{"formula": "ZrVW", "sg": "Imma, orthorhombic", "xc": "r2SCAN meta-GGA", "shear modulus G [GPa]": 49, "modulus of elasticity in tension [GPa]": 135}
{"formula": "MgZr3Os2", "sg": "P4/mmm", "xc": "r²SCAN+rVV10", "volume [Å³ per atom]": 18.6}
{"formula": "Ti2MnFe3 (10-10) surface", "sg": "P6_3/mmc, hexagonal", "case": "slab: large", "xc": "RPBE", "O adsorption energy (RPBE) [eV]": -2.59}
{"formula": "Cu6TiO8", "sg": "I422, tetragonal", "xc": "r2SCAN meta-GGA", "B_0 [GPa]": 151}
{"formula": "Tl2HfO3", "sg": "P2_1/m, monoclinic", "case": "Se_i defect", "xc": "the study of a defect in HSE06 (with r²SCAN+rVV10's lattice and size correction)", "donor level below the CBM (HSE06) [eV]": 0.82, "deepest defect level from the nearest band edge (HSE06) [eV]": 0.82}
{"formula": "LiPd3Si2", "sg": "Imm2", "xc": "r2SCAN meta-GGA", "B_0 [GPa]": 122}
{"formula": "orthorhombic Pt3Si (011) surface", "xc": "r2SCAN meta-GGA", "E_surf [J m-2]": 1.50}
{"formula": "Nb5C4", "sg": "I4/m", "xc": "r2SCAN meta-GGA", "volume [Å³ per atom]": 12.3}
{"formula": "Fe2Co3Ga", "sg": "P-3m1, trigonal", "xc": "r2SCAN meta-GGA", "shear modulus G [GPa]": 112, "modulus of elasticity in tension [GPa]": 284}
{"formula": "trirutile-type magnesium bismuthate", "xc": "r2SCAN meta-GGA", "ρ [g/cc]": 7.81, "signed distance to the hull of all other phases (positive above) [meV/atom]": 14, "energy of cohesion [eV/atom]": 3.98}
{"formula": "Sc3RhO6", "sg": "R-3, rhombohedral", "case": "Ir_Rh defect", "xc": "the study of a defect (r²SCAN, against HSE06's band edges)", "defect formation energy E_f (E_F at midgap, most favorable chemical potentials) [eV]": 0.82, "mid-gap defect formation energy minimised over sites and allowed chemical potentials [eV]": 0.82}
{"formula": "Ta6S (001) surface", "sg": "P-1, triclinic", "xc": "the study of adsorption in BEEF-vdW (on RPBE's structures)", "Bayesian error estimate σ for the adsorption energy of hydrogen (BEEF-vdW) [eV]": 0.06}
{"formula": "Cu2BeSnTe4 (112) surface", "sg": "I-42m, tetragonal", "xc": "r²SCAN+rVV10", "E_surf [J m-2]": 0.49}
{"formula": "Hf2ON2", "sg": "P1, triclinic", "xc": "r²SCAN+rVV10", "volume [Å³ per atom]": 12.6}
{"formula": "CrOBr (chromium oxybromide)", "sg": "Pmmn, orthorhombic", "xc": "r²SCAN+rVV10", "remark": "the magnetic order is undecided", "net magnetic moment μ [μ_B/atom]": 1.00}
{"formula": "CrB-type PrNi", "xc": "r2SCAN meta-GGA", "ρ [g/cc]": 7.44, "signed distance to the hull of all other phases (positive above) [meV/atom]": -12, "DOS at the Fermi level [per eV per atom]": 0.77}
{"formula": "In2Ti2O7", "sg": "C2/m, monoclinic", "xc": "r²SCAN+rVV10", "B_0 [GPa]": 142}
{"formula": "GeAs4S8", "sg": "F-43m", "case": "(100) surface", "xc": "r²SCAN+rVV10", "E_surf [J m-2]": 0.24}
{"formula": "Li2Pd2H", "sg": "P4/mmm", "xc": "r²SCAN+rVV10", "ρ [g/cc]": 6.67, "signed distance to the hull of all other phases (positive above) [meV/atom]": 34, "energy of cohesion [eV/atom]": 3.26, "DOS at the Fermi level [per eV per atom]": 0.27}
{"formula": "Ag4In4WO4(SeO4)7", "sg": "Cm", "xc": "r2SCAN meta-GGA", "heat of formation [eV/atom]": -1.01}
{"formula": "BaAl2Ge2 (001) surface", "sg": "I4/mmm, tetragonal", "xc": "RPBE", "O adsorption energy (RPBE) [eV]": -0.033}
{"formula": "Sr2AlO4 (001) surface", "sg": "I4/mmm, tetragonal", "xc": "r2SCAN meta-GGA", "E_surf [J m-2]": 0.67}
{"formula": "columbite magnesium niobate", "case": "V_O^0 defect", "xc": "HSE06 hybrid DFT", "ΔM_tot per vacancy [Bohr magnetons]": 0.00}
{"formula": "Pd3Cu", "sg": "I4/mmm", "case": "(112) surface", "xc": "the study of adsorption in HSE06+D4 (starting from r²SCAN's structures)", "adsorption energy of hydrogen from HSE06 with the D4 dispersion correction [eV]": -0.77, "HSE06-D4 adsorption energy of CO [eV]": -2.17, "ΔΔE_ads(H − CO) with the D4-corrected HSE06 hybrid functional [eV]": 1.40}
{"formula": "AlTi2V2N3", "sg": "P6_3/mmc, hexagonal", "xc": "r²SCAN+rVV10", "shear modulus G [GPa]": 156, "modulus of elasticity in tension [GPa]": 376}
{"formula": "YZr2N3 (01-12) surface", "sg": "P-3m1, trigonal", "case": "slab: large", "xc": "r2SCAN meta-GGA", "ΔE_O* (r2SCAN) [eV]": -1.128}
{"formula": "CoThCl", "sg": "R-3m, rhombohedral", "xc": "r²SCAN+rVV10", "energy barrier for interlayer sliding [meV Å⁻²]": 1.32, "sliding energy barrier (higher value if there are two interlayer gaps) [meV Å⁻²]": 1.32}
{"formula": "Cd2SnO4", "sg": "Pbam", "xc": "r2SCAN meta-GGA", "effective mass of electrons [m0]": 0.19, "measured": "Cd2SnO4 (phase not stated): electron mass 0.11 m_e (film, 4.7e+19 carriers per cm³, degenerate n-type, varies with carrier density)"}
{"formula": "Fe3CoAl4 (104) surface", "sg": "P4/mmm, tetragonal", "xc": "the study of adsorption in BEEF-vdW (on RPBE's structures)", "Bayesian error estimate σ for the adsorption energy of hydrogen (BEEF-vdW) [eV]": 0.06, "Bayesian error estimate σ for the adsorption energy of nitrogen (BEEF-vdW) [eV]": 0.25, "BEEF-vdW ensemble uncertainty in the adsorption energy difference between H and N [eV]": 0.22}
{"formula": "Ca2YNbO6", "sg": "P2_1/c, monoclinic", "xc": "r2SCAN meta-GGA", "heat of formation [eV/atom]": -3.40}
{"formula": "YBiSe3", "sg": "R3m, rhombohedral", "xc": "r²SCAN with spin-orbit coupling", "CBM spin splitting (r2SCAN) [meV]": 271, "r2SCAN k-linear spin-splitting coefficient at the CBM [eV Å]": 2.74, "r2SCAN Rashba fraction of the CBM spin texture [%]": 100, "uniaxial spin fraction at the CB edge (r2SCAN) [%]": 50, "r²SCAN-calculated overall uniaxial share of spin polarisation at the conduction band edge [%]": 50, "r2SCAN VBM valley splitting [meV]": 0.000}
{"formula": "Y4SiS3", "sg": "I4/mmm, tetragonal", "xc": "r²SCAN+rVV10", "net magnetic moment μ [μ_B/atom]": 0.00}